Calculated properties

ordered InGa0.5Al0.5O3 (space group Cm), +2.25% uniaxial deformation along [010], cell otherwise fixed
functional: HSE06@PBE
calculated VBM–CBM gap: 3.44 eV

HfN6Nb4Ta (space group Pm)
functional: PET-OMAD-S (machine-learned potential)
remark: without LO-TO splitting
highest optical phonon frequency at Γ: 650 cm^-1